CrHfCa3O7 (I4mm) by PBEsol → V/N 12.5 Å³ per atom